Calculated properties

With LDA, we obtain for polar orthorhombic (Pca21) HfO2 with Sr on 3.12% of the cation sites and compensating vacancies on 1.56% of the O sites (stress-free, one quasi-random Hf31SrO63 cell, uniform polarization reversal through the tetragonal structure) (remark: the same calculation in r2SCAN+rVV10 missed its lab check; real films switch at far lower fields) a homogeneous-switching coercive field from the path's steepest slope, forward of 15.7 MV/cm and an ideal coercive field from the steepest point of the switching energy profile, backward of 11.4 MV/cm. With r²SCAN + spin-orbit coupling, we obtain for NiAs-type PdTe (r2SCAN-relaxed structure) a product of bulk resistivity and electron mean free path for current along a, with constant mean free path of 14.6 ×10⁻¹⁶ Ω m², a ρ₀λ product along c (constant mean free path approximation) of 8.40 ×10⁻¹⁶ Ω m² and a ρ0λ from the directionally averaged conductivity in the constant-mean-free-path approximation of 11.7 ×10⁻¹⁶ Ω m². With RPBE at r²SCAN's lattice, we obtain for Zn on In's site next to interstitial H in bixbyite In2O3 in Ia-3 (charge 0, C1 symmetry, local vibrational mode: the 2nd highest of 3, a bend or wag of H across its bond to O) a harmonic frequency ω of 1121 cm⁻¹. With r2SCAN, we obtain for a Ga atom (bonded to 5 O at 1.88 to 2.06 Å) in Ga2O3 in the amorphous phase (quenched structure 4, no defects) (remark: such values missed their lab check; a learned potential made the glass) a ⁷¹Ga quadrupole coupling constant (C_Q) of 17.1 MHz and an asymmetry parameter η of the electric field gradient tensor of 0.79.